DFT results

aqueous-phase [Ga(CH2N5)(CH3N5)(OH)2(H2O)], trigonal bipyramidal, singlet, ligand bound by 2 ring N, protonated at ring N; ligand, in any protonation state: 5-aminotetrazolate
functional: ωB97M-V/SMD//B3LYP-D4 with no outer waters
HOMO energy: -9.323 eV
energy of the lowest unoccupied molecular orbital (which may be diffuse): 0.629 eV
implicit solvation energy: -185.2 kJ/mol
μ: 9.69 D

aqueous-phase [LaCl2(OH)(H2O)4], distorted pentagonal bipyramidal, singlet
functional: ωB97M-V/SMD//B3LYP-D4 with no outer waters
HOMO energy: -9.855 eV
energy of the lowest unoccupied molecular orbital (which may be diffuse): 0.386 eV
implicit solvation energy: -224.6 kJ/mol
μ: 12.70 D

aqueous-phase [Sc(C2H5O7P2)(H2O)4], pentagonal bipyramidal, singlet, ligand bound by 3 phosphoryl O, protonated at alcohol O and phosphoryl O; ligand, in any protonation state: 1-hydroxyethane-1,1-diphosphonate
functional: ωB97M-V/SMD//B3LYP-D4 with no outer waters
HOMO energy: -9.452 eV
energy of the lowest unoccupied molecular orbital (which may be diffuse): 0.449 eV
implicit solvation energy: -394.6 kJ/mol
μ: 29.94 D

aqueous-phase [Hg(C2H3O2)(OH)(H2O)2], distorted seesaw, singlet, ligand bound by 1 carboxyl O; ligand, in any protonation state: acetate
functional: ωB97M-V/SMD//B3LYP-D4 with no outer waters
HOMO energy: -10.311 eV
energy of the lowest unoccupied molecular orbital (which may be diffuse): 0.328 eV
implicit solvation energy: -112.8 kJ/mol
μ: 6.80 D

aqueous species TiO(C9H6NO)(OH)3²⁻, distorted octahedral, singlet, ligand bound by 1 phenolic O and 1 ring N; ligand, in any protonation state: 8-hydroxyquinolinate
functional: ωB97M-V/SMD//B3LYP-D4 with no outer waters
HOMO energy: -7.359 eV
energy of the lowest unoccupied molecular orbital (which may be diffuse): 0.450 eV
implicit solvation energy: -892.0 kJ/mol
electric dipole moment μ (centre-of-mass origin): 22.94 D

aqueous [Mo(C6H4O2)(H2O)4]⁺, octahedral, quartet, ligand bound by 2 phenolic O; ligand, in any protonation state: catecholate
functional: ωB97M-V/SMD//B3LYP-D4 with no outer waters
remark: a structure keeps a stray imaginary mode
HOMO energy: -7.245 eV
energy of the lowest unoccupied molecular orbital (which may be diffuse): 0.451 eV
implicit solvation energy: -423.6 kJ/mol
electric dipole moment μ (centre-of-mass origin): 20.14 D

[Zn(H2PO4)3(H2O)3]- (solvent: water), octahedral, singlet, ligand bound by 2 phosphoryl O and 1 phosphoryl OH, protonated at coordinated phosphoryl O and phosphoryl O ×5; ligand, in any protonation state: phosphate
functional: ωB97M-V/SMD//B3LYP-D4 with no outer waters
HOMO energy: -10.278 eV
energy of the lowest unoccupied molecular orbital (which may be diffuse): 0.481 eV
implicit solvation energy: -357.1 kJ/mol
electric dipole moment μ (centre-of-mass origin): 21.26 D